Simulation summary

Formula  Case  Theory  Remark  Result
Si(100)-(2×1) with two H atoms per dimer, one at each end  N atom (in C6H18N3V; bonded to 2 C and V; one of 3 alike) of the adsorbed product of the step Si-H* + V(NMe2)4 → Si-V(NMe2)3* + HNMe2, surface concentration Γ = 0.85 nm⁻²  r²SCAN+rVV10  the product may have lower forms  minimum N–C bond length 1.44 angstrom; d_max(N–C) 1.45 angstrom; N-V bond distance 1.85 angstrom; Δz above the uppermost heavy atom of the adsorbate-free surface 3.1 angstrom
(101) facet of SiO2 in the α-cristobalite phase capped with 4.9 F per nm²  N atom (bonded to 2 C and Zr; one of 3 alike) of intact adsorbed Zr(NMe2)4, surface concentration Γ = 0.61 nm⁻²  r²SCAN+rVV10  at best metastable, as a reacted form is lower  minimum N–C bond length 1.44 angstrom; d_max(N–C) 1.45 angstrom; N-Zr bond distance 2.03 angstrom; Δz above the uppermost heavy atom of the adsorbate-free surface 2.3 angstrom